Na2ZrBr6 (R-3) by r2SCAN+rVV10 => field gradient Vzz (Na) 0.136 ×10²¹ V/m², field gradient's asymmetry (Na) 0.00, quadrupole coupling size (Na) 0.342 MHz, highest NQR line (Na) 0.171 MHz, field gradient Vzz (Zr) -0.135 ×10²¹ V/m², field gradient's asymmetry (Zr) 0.00